Simulation summary

[ωB97X-D3(BJ)] the gas-phase ligand exchange IrF6 + AlI3 → IrF5I + AlFI2: reaction entropy at 298 K and 1 bar = 42.3 J/(mol K), zero-point contribution to the reaction enthalpy = -3.2 kJ/mol
[ωB97X-D3(BJ)] addition channel of the gas-phase CrO2Cl2 + H2O reaction leading to CrO(OH)2Cl2: reaction entropy at 298 K and 1 bar = -150.1 J/(mol K), zero-point contribution to the reaction enthalpy = 8.8 kJ/mol